First-principles data

formula; symmetry; system; theory; result; measured
orthorhombic CoCuSi2 (100) surface; Pmn21; 6.8 Å thick film; PET-OMat-S (machine-learned potential); specific surface energy 1.54 J/m^2; -
tetragonal TlSe (101) surface; -; 10.8 Å thick film; PBE0@PBE; E_vac − E_CBM 3.68 eV; -
cubic Ga4Sb3P; P-43m; neutral gallium vacancy (V_{Ga}), pure-element reservoirs, 32-atom supercell; PBE; formation energy 2.10 eV; -
Ga2PAs; P3m1; -; PBEsol; volume per atom 21.3 Å3/atom; -
monoclinic CdSbS2Br (010) surface; C2/m; 7.8 Å thick film; WC; E_vac − E_CBM 4.24 eV; -
α-quartz SiO2 (0001) surface; P3221; 11.0 Å thick film; PBE; valence band maximum below the vacuum level 8.36 eV; SiO2 (amorphous): ionisation energy = 9.4 eV
orthorhombic TiVSi4 (010) surface; Amm2; 7.0 Å thick film; PBE; "nearest-neighbor distance averaged over all atoms 2.453 Å; height difference between the highest and lowest nuclei in the film 5.657 Å; min. internuclear distance 2.376 Å"; -
trigonal Ni2AuIn2 (11-20) surface; P3m1; 6.4 Å thick film; PBEsol; WF 4.58 eV; -